First-principles data

## MoMn₂Al (Fm3̄m, cubic), neutral Mn on the Mo site, 32-atom cell
DFT (r2SCAN) results
remark: doubtful
mean outward shift of the defect site's first shell of neighbours: -0.035 Å
largest shift of a host atom: 0.035 Å

## TlSnCl3 (R3c), neutral Sn-on-Tl antisite, 30-atom cell
DFT (PBEsol) results
mean outward shift of the defect site's first shell of neighbours: -0.292 Å
largest shift of a host atom: 1.146 Å

## Ba₂CuZn₃Sn₄ (P4̄m2, tetragonal), neutral Zn vacancy defect (5-fold site), 30-atom cell
DFT (r2SCAN) results
mean outward shift of the defect site's first shell of neighbours: -0.054 Å
largest shift of a host atom: 0.093 Å

## In6AlP5Sb2 (R3m), neutral Sb vacancy (next to 1 Al and 3 In), 42-atom cell
DFT (r2SCAN) results
mean outward shift of the defect site's first shell of neighbours: -0.323 Å
largest shift of a host atom: 0.602 Å